Calculated properties

- RhCu (space group Pmmn, orthorhombic): r2SCAN width of hyperbolic range 0.00 eV, mean interband ε2 from 800 to 2500 nm 66
- V5Ru2 (space group C2/m): r2SCAN elastic constant (C44) 88.0 GPa, elastic constant (C55) 112 GPa, elastic constant (C66) 90.6 GPa, elastic constant (C15) -26.5 GPa, elastic constant (C25) -3.6 GPa, elastic constant (C35) 26.1 GPa
- SbO(PO4) (space group C2/c): r2SCAN nearest neighbours (P–O) 1.53 Å, nearest neighbours (Sb–O) 1.91 Å
- Sr2Pd4AsP3 (space group P-4m2, tetragonal): r2SCAN field gradient Vzz (Sr) 0.56 ×10²¹ V/m², field gradient's asymmetry (Sr) 0.14, quadrupole coupling size (Sr) 4.11 MHz, highest NQR line (Sr) 0.685 MHz, field gradient Vzz (As) -14.4 ×10²¹ V/m², field gradient's asymmetry (As) 0.00
- RaSiN2 (space group Cmce, orthorhombic): r2SCAN mean Bader charge (Ra) 1.51 e, mean Bader charge (Si) 3.14 e, mean Bader charge (N) -2.32 e
- V4CuAuC2 (space group P-6m2, hexagonal): r2SCAN mean Bader basin volume (V) 9.3 Å³, mean Bader basin volume (Cu) 16.5 Å³, mean Bader basin volume (Au) 20.3 Å³, mean Bader basin volume (C) 10.4 Å³
- Sc4SbAs2Se (space group P2/m): r2SCAN states at the Fermi level per eV per atom of its element (Sc 3d) 0.46, states at the Fermi level per eV per atom of its element (Sb 5s) 0.001, states at the Fermi level per eV per atom of its element (Sb 5p) 0.081, states at the Fermi level per eV per atom of its element (As 4s) 0.002, states at the Fermi level per eV per atom of its element (As 4p) 0.050, states at the Fermi level per eV per atom of its element (Se 4p) 0.049
- V2W5 (space group C2/m, monoclinic): r2SCAN electrons per atom (filled shells, V 3d) 3.9, band centre from the Fermi level (filled shells, V 3d) -1.77 eV, electrons per atom (filled shells, W 5d) 5.0, band centre from the Fermi level (filled shells, W 5d) -2.64 eV
- Ba2CaCu3F14 (space group C2/c, monoclinic): r2SCAN volume 13 Å³/atom
- Ta6Cr5Fe (space group Immm, orthorhombic): r2SCAN sizes of spin moments (with spin-orbit coupling, Ta) 0.16 μB, sizes of spin moments (with spin-orbit coupling, Fe) 0.49 μB, net spin moment (with spin-orbit coupling) 3.13 μB per formula unit
- BaScHO2 (space group P3221): r2SCAN field gradient Vzz (H) 0.35 ×10²¹ V/m², field gradient's asymmetry (H) 0.05, quadrupole coupling size (H) 0.024 MHz, highest NQR line (H) 0.018 MHz
- CaAg7Zn5 (space group Imm2): r2SCAN permittivity at 633 nm (ε1) -21, permittivity at 633 nm (ε2) 12